Q: What does r2SCAN give for B4 ZnO with 4.17% Se occupancy of the anion site (stress-free, Zn48O46Se2 cell, lowest unconstrained path found for polarization reversal in 48 formula units) (remark: not checked against measurements)?
A: The polarisation switching barrier is 57.9 meV per formula unit.

Task: estimate the r2SCAN result for the iridium silicide IrSi (Pnma).
Answer: formation energy -0.73 eV atom⁻¹
Experimentally, it has a formation enthalpy of -133.89 kJ/mol.

Q: What does r2SCAN on HSE06 geometries give for a Ca_Hf-C_O pair in monoclinic HfO₂ (charge -1, spin 1/2, on the O site with 3 Hf at a mean 2.08 Å, about C1 symmetry, nucleus: Hf with 6 O at 2.03 to 2.28 Å and 1 C at 2.22 Å, 2.22 Å from the atom with the most spin) (remark: the isotropic part lacks core polarization)?
A: The isotropic hyperfine coupling constant of ¹⁷⁷Hf is -26.0 MHz and the dipolar ¹⁷⁷Hf hyperfine coupling constant T (A∥ = a_iso + 2T) is 1.22 MHz.

Task: estimate the r2SCAN result for arsenic vacancy near the interface of (110)-oriented GaAs with HfO₂ (0.9 Å into the GaAs from interface 1, the upper (110) face of GaAs against HfO2, at a site bonded to 3 Ga + 1 Hf) (remark: one site in one model; shallow levels aren't counted; includes a wider rearrangement of the stack; the defect moves or rebonds away from this site).
Answer: thermodynamically stable charge state for EF at the GaAs valence band maximum 1 e and stable charge state at the CBM of GaAs -3 e

Q: What does CCSD(T) with measured sublimation enthalpies give for the reaction NiCp2(g) + 43/2 O3(g) → Ni(s) + 10 CO2(g) + 7/2 H2(g) + 43/2 O2(g) + 3/2 H2O(g)?
A: The ΔrH(298 K) is -80.70 eV.

Task: estimate the r2SCAN ΔSCF on r2SCAN+rVV10 geometries result for a Cl atom (bonded to 3 Ta of the surface; one of 5 alike) of reacted Si2Cl6 (split into ClSi (on Ta), 5 × Cl (on Ta) and Si (on Ta)) on clean Ta(110) surface (coverage 0.81 per nm²) (remark: its lab check passed, but had no case like this; other products may be lower).
Answer: Cl 2p3/2 BE (vs. EF, one-point calibration to experiment) 199.51 eV

Task: estimate the transition-state theory on r2SCAN+rVV10 result for a single Ta adatom at a B step (with a triangular microfacet) of Os(0001) (remark: this method missed its lab check on barriers; the prefactor is assumed, and may be tenfold off).
Answer: push-out rate per path for descending the step at 25 °C 4.1e-07 s⁻¹, push-out rate per path for descending the step at 100 °C 0.0024 s⁻¹, push-out rate per path for descending the step at 250 °C 47 s⁻¹ and push-out rate per path for descending the step at 400 °C 11000 s⁻¹

Task: estimate the PBEsol on HSE06 geometries result for S on C's site in C (Fd-3m) (charge -1, spin 1/2, about C2v symmetry) (remark: probably depends on the cell's size).
Answer: net unpaired spin on all carbon atoms combined 0.79 electrons and net unpaired spin on all sulfur atoms combined 0.21 electrons

Task: estimate the r2SCAN ΔSCF on r2SCAN+rVV10 geometries result for an O atom (in C2H7NOSb; bonded to H and Sb; accepting an H bond from O) of the adsorbed product of the step O-Sb(NMe2)2* + H2O → O-Sb(NMe2)(OH)* + HNMe2 (earlier: Sb(NMe2)3 binds at O-H and loses NMe2 as HNMe2) on α-cristobalite SiO2(101) with 4.9 single silanols per nm² (coverage 0.61 per nm²) (remark: not checked against measurements; the product may have lower forms; less sure, as electrons probably drifted into a level that the hole pulls down).
Answer: O 1s binding energy shift relative to O bonded to 2 H in gas-phase H₂O -1.74 eV and O 1s final-state shift (screening part only) vs. O bonded to 2 H in H₂O(g) -2.82 eV

Task: estimate the HSE06 on r2SCAN geometries result for an O atom (bonded to 1 In, 2 Ga and 1 Zn; 3.40 Å from the defect) at interstitial H (charge +1; as a hydroxyl; nearest metals Ga at 2.6 Å, Ga at 2.6 Å, In at 2.7 Å, Zn at 2.8 Å and Ga at 2.8 Å) in a-InGaZnO (In:Ga:Zn = 2:3:1) (remark: such values missed their lab check; a learned potential made the glass; includes a lasting rearrangement of the glass).
Answer: ¹⁷O C_Q 2.30 MHz

Q: What does rev-vdW-DF2 give for the dissociation of adsorbed AlI₃ into adsorbed AlI₂ and I on Al/Sc-terminated Al₃Sc(111) with 16.4 preadsorbed Al atoms per nm² (1.16 nm² cell) (remark: the surface itself rearranges; counts from the reactant's rearranged layer)?
A: The stretched Al-I bond length in the TS geometry (bond breaking) is 3.16 Å, the imaginary frequency of the transition state (magnitude, rigid slab) is 15 cm⁻¹, the net Bader charge of the adsorbate at the transition state is -1.33 e and the ΔZPE‡ (forward) is -0.01 eV.

Q: What does r2SCAN give for BeTe (F-43m) (in tension along [110], other stresses relaxed)?
A: The minimum acoustic wave modulus ρv_min² (20% strain in tension) is 6.4 GPa.

Task: estimate the rev-vdW-DF2 result for the band of the antisymmetric deformation of CH3 bonded to Si (2 modes per cell) at the reacting site after the step SiH3CH3(g) → SiH3* + CH3* (at the two atoms of one dimer (bare Si and bare Ge)) on Si(001)-2×1 with adsorbed H on all spectator sites (2.4 nm² cell) (remark: the product may have lower forms).
Answer: harmonic band position averaged over modes with intensities as weights 1396 cm⁻¹

Task: estimate the HSE06 result for Na_In in bixbyite In₂O₃ (Ia3̄) (on the In site with 6 O neighbours at a mean 2.18 Å, net spin 1 μB at charge -1 and 0 μB at charge -2) (remark: one charge is never the lowest (negative U); such barriers missed their lab check, and real ones can be far lower).
Answer: classical electron capture barrier at charge -1 from the configuration coordinate diagram 0.01 eV

Q: What does r2SCAN ΔSCF give for a Sn_Ge-S_Ge pair in Ge (at the measured lattice, charge +2, atom: Sn with 3 Ge at 2.59 Å and 1 S at 2.65 Å, part of the defect) (remark: such values missed their lab check, which had only other elements; one k-point can split like atoms by about 0.3 eV)?
A: The initial-state contribution to the Sn 3d core-level shift relative to substitutional Sn on the Ge site in charge state 0 is 1.02 eV.

Task: estimate the r2SCAN result for brittle cleavage parallel to the (101̄0) crystallographic plane of Hf (P6₃/mmc) (cut between atomic planes 1.84 Å apart) (remark: r2SCAN probably overstates the clean faces' magnetism).
Answer: tensile stress across the cleavage plane when rigidly opened by 1.05 Å 19.7 GPa, tensile stress across the cleavage plane when rigidly opened by 1.4 Å 16.2 GPa, tensile stress across the cleavage plane when rigidly opened by 1.9 Å 11.4 GPa, tensile stress across the cleavage plane when rigidly opened by 2.6 Å 6.05 GPa and tensile stress across the cleavage plane when rigidly opened by 3.6 Å 1.58 GPa

Q: What does r2SCAN give for Ti diffusion along the Σ5(210)[001] STGB in fcc Ir (remark: this method missed its lab check)?
A: The Ea along [001], with any defect formation energy included is 2.97 eV, the Ea along [12̄0], with any defect formation energy included is 3.16 eV, the minimum activation energy over directions, referenced to bulk diffusion is -1.46 eV and the segregation-corrected activation energy difference, Qgb + E_seg − Q_bulk (easiest direction) is -1.58 eV.

Q: What does DD-PBE0 on HSE06 geometries give for a Ga_Hf-Al_Zr pair in hafnium zirconium oxide HfZrO₄ (Pc) (polar orthorhombic phase, Hf and Zr in alternate (001) planes, charge -1, spin 1/2, about C1 symmetry, nucleus: O with 1 Al at 1.98 Å, 1 Zr at 2.02 Å and 1 Hf at 2.10 Å, 2.52 Å from the atom with the most spin) (remark: this charge is never the stable one)?
A: The ¹⁷O Fermi contact term is -11.7 MHz, the anisotropic part b of the ¹⁷O hyperfine interaction (A∥ = a_iso + 2b) is -10.4 MHz, the ¹⁷O quadrupole coupling constant is -1.48 MHz and the integrated spin magnetization in the atom's Voronoi volume is 0.059 electrons.

Q: What does rev-vdW-DF2//r2SCAN+rVV10 give for Zr(NEtMe)4 adsorbed on hydroxylated bixbyite Y2O3(111), with 3.1 bridging OH per nm² (coverage 0.52 per nm², intact) (remark: not checked against measurements)?
A: The adsorption energy (negative if bound) is -1.72 eV.

Q: What does HSE06 give for Ga on As's site next to N on As's site in zinc-blende GaAs (F-43m) (charge +1, spin 1/2, about C1 symmetry, nucleus: As with 4 Ga at 2.44 to 2.46 Å, 4.06 Å from the atom with the most spin) (remark: the isotropic part lacks core polarization; in a test radical the isotropic part was over 25% off the all-electron value)?
A: The ⁷⁵As principal hyperfine coupling constant of smallest magnitude is 11.4 MHz, the intermediate-magnitude principal value of the ⁷⁵As hyperfine tensor is 12.1 MHz and the ⁷⁵As principal hyperfine coupling constant of largest magnitude is 50.8 MHz.

Q: What does optB88-vdW//rev-vdW-DF2 give for the reaction N2O* → NO* + N* on Rh(111) precovered with 9.9 O per nm² (1.01 nm² cell) (remark: the same calculation in rev-vdW-DF2 missed its lab check on clean surfaces' barriers; the barrier may be far too high, as the path may not begin at the reactant's lowest pose; the layer rearranges into a higher form than its reference, and a lower one may exist; the search may have missed a lower arrangement of the layer; the saddle is mainly another motion than the bond's breaking; it binds differently on the clean surface)?
A: The transition-state destabilization relative to the clean surface, both energies referenced to the gas (positive = less stable) is 1.61 eV.

Task: estimate the PBEsol on rescaled r2SCAN geometries result for Cl bound to a monovacancy in Ag (Fm3̄m) (vacancies in equilibrium, under 1 bar each of HCl and H2, if no compound forms) (remark: not checked against measurements).
Answer: log₁₀ ceq (dissolved Cl atoms per host atom, T = 100 °C) -18.4, log₁₀ ceq (dissolved Cl atoms per host atom, T = 400 °C) -11.9 and log₁₀ ceq (dissolved Cl atoms per host atom, T = 800 °C) -8.9

Task: estimate the HSE06 on r2SCAN geometries result for a Zn atom (bonded to 4 O; 3.64 Å from the defect) at an O vacancy holding one H (charge +1; as H on metal; the missing O was bonded to 1 Ga and 3 Zn; nearest metals Zn at 1.7 Å, Zn at 2.0 Å, Ga at 2.1 Å, Zn at 2.9 Å and Ga at 3.4 Å) in non-crystalline Ga-Zn oxide of metal composition Ga:Zn = 1:1 (remark: such values missed their lab check; a learned potential made the glass; the sign means little, as η is near 1).
Answer: electric quadrupole interaction constant C_Q(⁶⁷Zn) -29.6 MHz

Task: estimate the HSE06 result for V_Si near the interface of SiO₂ on a strain-relaxed Si₀.₂₅Ge₀.₇₅(001) substrate (2.4 Å into the Si0.25Ge0.75 from interface 1, at a site bonded to 2 Ge + 2 Si) (remark: one site in one model; includes a wider rearrangement of the stack; not converged with the cell's size; this method missed its lab check).
Answer: vertical transition level relative to the valence band maximum of Si₀.₂₅Ge₀.₇₅, q = -1 → -2 0.88 eV, reorganisation energy released in charge state -2 after vertical charge transition from -1 0.36 eV, vertical transition level relative to the valence band maximum of Si₀.₂₅Ge₀.₇₅, q = -2 → -1 0.27 eV, reorganisation energy released in charge state -1 after vertical charge transition from -2 0.25 eV and ΔQ (-1/-2) 4.0 amu^½ Å